Computed values

When LiBiO3 [R-3c] is calculated with WC, the electron effective mass m* is 0.46 m₀.